Computed values

Task: estimate the r2SCAN result for Au3Rh3La8N (space group R-3m, rhombohedral) (remark: metallic, and in good metals electrons carry most of the heat).
Answer: K/μ 3.07, longitudinal sound velocity vL 3.32 km/s, shear wave velocity 1.58 km/s, mean sound speed 1.78 km/s, Debye temperature TD 173 K and minimum lattice thermal conductivity 0.39 W/m·K